| formula | system | method | remark | result |
|---|---|---|---|---|
| β-Si3N4(0001) with 6.0 NH2 and 6.0 NH per nm² | band of the scissor of NH2 bonded to Si (4 modes per cell) at the reacting site before the step N-H* + HfCl4 → N-HfCl3* + HCl, 1.5 nm² cell | r²SCAN+rVV10 | such values missed their lab check in r2SCAN+rVV10 | ω_harm (lowest mode of the band) 1523 cm^-1; max. harmonic freq. in the band 1533 cm^-1; harmonic vibrational frequency for an electric field normal to the surface 1533 cm^-1; harmonic frequency for in-plane polarization 1526 cm^-1 |
| hafnon (HfSiO₄) | P_Si-Ti_Hf associate, charge -2, spin 1/2, about C1 symmetry, nucleus: Hf with 8 O at 2.10 to 2.30 Å, 3.65 Å from the atom with the most spin | HSE | hardly checked against measurements for such a metal; the isotropic part lacks core polarization | ¹⁷⁷Hf A-tensor eigenvalue of smallest magnitude 4.82 MHz; hafnium-177 hyperfine interaction tensor eigenvalue with the middle absolute value 4.90 MHz; ¹⁷⁷Hf HFC principal value A_ii (greatest in magnitude) 5.97 MHz |